First-principles data

Compound	System	Method	Remark	Result
aqueous cleavage of the B-O bond of B(OH)2-OSi(OH)3 (a cluster model of borosilicate glass) by HF with HCl	3 further explicit waters, etchant at 1 mol/L, its parts already together, associative path	r2SCAN-D4/SMD//B3LYP-D4	this method missed its lab check	Gibbs energy barrier at 25 °C (largest rise from the reactants or any minimum reached first) 33.3 kJ/mol; log10 of the Eyring rate per bond in s⁻¹ (25 °C, 1 mol/L of preassociated etchant) 7.0
hydrolytic cleavage of the silicon–oxygen bond of the low-k organosilicate model compound Si(CH3)2(OH)-OSi(OH)3 by H3O⁺ in aqueous acid	3 further explicit waters, etchant at 1 mol/L, associative path	r2SCAN-D4/SMD//B3LYP-D4	this method missed its lab check; probably too high, as the hydronium must stay beside the bond	Gibbs energy barrier at 25 °C (largest rise from the reactants or any minimum reached first) 100.0 kJ/mol; log10 of the Eyring rate per bond in s⁻¹ (25 °C, 1 mol/L of etchant) -4.7
gaseous NbCl4	10 Pa in 100 Pa of N2	unimolecular rate theory on ωB97M(2)//PBE0-D3(BJ)	the same calculation in ωB97M-V missed its lab check on main-group rates	log10 of an upper bound on the total one-step unimolecular decomposition rate in s⁻¹ (100 °C) -38.7; log10 of an upper bound on the total one-step unimolecular decomposition rate in s⁻¹ (200 °C) -27.1; log10 of an upper bound on the total one-step unimolecular decomposition rate in s⁻¹ (300 °C) -19.7; log10 of an upper bound on the total one-step unimolecular decomposition rate in s⁻¹ (400 °C) -14.7
H + WOF4 → HF + WOF3 (abstraction, gas phase)	-	ωB97M-V//ωB97X-D3(BJ)	this method missed its lab check on transition metals' reaction enthalpies; strong spin-orbit coupling is left out	reaction enthalpy at 298 K -32.1 kJ/mol; Gibbs energy of reaction at 100 °C and 1 bar -57.5 kJ/mol; Gibbs energy of reaction at 200 °C and 1 bar -63.7 kJ/mol; Gibbs energy of reaction at 300 °C and 1 bar -69.6 kJ/mol; Gibbs energy of reaction at 400 °C and 1 bar -75.2 kJ/mol
3R-type bilayer BN with stacking sequence Ab-Bc	at +1% biaxial strain, sites lettered from the bottom, anions in capitals	r2SCAN+rVV10	not checked against measurements	computed band gap 5.04 eV
hexagonal 4H-NdScO3	stress-free	LDA	not checked against measurements; the 4H hexagonal cell's phonons weren't tested	energy relative to the perovskite phase 662.7 meV per formula unit
free-standing (111) slab of polar orthorhombic (Pca21) ZrO2 with 5 cation layers	polar axis c, with 2 H2O taken up on each face per 46 Å² cell	one-shot HSE06 on r2SCAN+rVV10 orbitals and geometries	the same calculation in r2SCAN+rVV10 missed its lab check; includes the effect of the field from its faces' net charge; it may have no barrier to the lower form; only metastable	energy change from the bare film (per H2O taken up, negative if favorable) -1.190 eV
beryllium- and oxygen-doped cubic rocksalt AlN (2.08% of cation sites and 2.08% of anion sites, respectively)	stress-free, one quasi-random Al47BeN47O cell	r2SCAN+rVV10	-	effective coordination number of O 5.3; mean bond length of O 2.032 Å